Computed values

1. cubic Mg$_3$CdTe$_4$ [P$\bar{4}$3m], boron substitutional on tellurium, ordered alloy: HSE06 distance between B and its nearest neighbor Te in the +2 charge state 2.27 Å, displacement of B from the lattice site in charge state +2 2.12 Å, distance between B and its nearest neighbor Cd in the 0 charge state 2.41 Å, displacement of B from the lattice site in charge state 0 0.05 Å, distance between B and its nearest neighbor Cd in the -1 charge state 2.26 Å, displacement of B from the lattice site in charge state -1 0.09 Å